Computed values

Compound, Space group, System, Theory, Theoretical smallest direct gap [eV], measured
Ga4Cl7, R-3m, at 2 GPa, GGA-PBEsol, 3.004, -
Mg2TiSiO6, "R3, #146", -, PBE0, 5.955, -
Mg2CaHgSe4, "R3m, #160", -, GGA-PBEsol, 0.972, -
KLiHI, "P4mm, #99", +3% (100) biaxial strain, HSE06@PBE, 4.552, -
BiAlO3, "R3m, #160", -, AM05, 2.877, -
Ga2Al2P3As, Pm, +3.6% biaxial strain in the (100) plane, DFT-LDA, 0.684, -
Li3ScF2Cl4, "I4/mmm, #139", -, PBE0, 6.830, -
wurtzite aluminum antimonide, -, -3% (0001) biaxial strain, GW (G0W0 from PBEsol), 2.080, "unstrained AlSb (zincblende, F-43m): smallest direct gap 2.3 eV (295 K, critical point E0, electroreflectance)"
ordered In0.5Al0.5As, "F-43m, #216", -, PBE0, 2.180, -
GeSi5, "P3m1, #156", -, GGA-PBE, 1.441, -
wurtzite ZnS, P63mc, -, GGA-PBE, 2.083, "band gap 3.91 eV (2H, 2 K, gap at Gamma)"
titanium dioxide (TiO2), "P42/mnm, #136", constrained to the SnO2 lattice, GW (G0W0 from LDA), 2.618, "unstrained TiO2 (rutile, P42/mnm): smallest direct gap 3.2 eV"
Mg2SiO4, Fd-3m, -, PBE+D4, 5.214, "Mg2SiO4 (forsterite, Pnma): band gap 8.8 eV"
matlockite-type SrFBr, P4/nmm, +5.4% shear strain between [001] and [110], HSE06@PBE, 6.328, -
ordered Mg0.5Zn0.5Te, "P3m1, #156", -, GW (G0W0 from PBE), 2.334, -
rubidium cadmium fluoride (RbCdF3), "Pm-3m, #221", constrained to the CsCdF3 lattice, GW (G0W0 from PBE), 7.120, -
2H-tungsten diselenide, "P63/mmc, #194", -3% (0001) biaxial strain, PBE0@PBE, 2.833, "unstrained WSe2 (2H, P63/mmc): smallest direct gap 1.71 eV (77 K, A exciton transition energy, exciton binding not added)"
Sr2HfSnO6, "C2/m, #12", external pressure of 4.5 GPa, r²SCAN, 4.876, -
In8SeSTe6, "Cmm2, #35", "[001] axis strained by +3%, remaining dimensions unchanged", PBE0, 1.254, -
Mg3Se2Te, "P3m1, #156", +1.5% (0001) biaxial strain, HSE, 2.615, -
In3GaSe2S2, "P3m1, #156", +3% (0001) biaxial strain, GW (G0W0 from PBE), 0.380, -
Zn3GeO4, "R3m, #160", -, rev-vdW-DF2, 0.810, -
HfSTe, -, "two-dimensional crystal, biaxially strained in plane by +1%", r²SCAN, 0.938, -
HT-clinoenstatite magnesium metasilicate, -, -, mBJ, 7.099, "MgSiO3 (enstatite, Pbca): band gap 8.8 eV (300 K, normal-incidence specular reflectance)"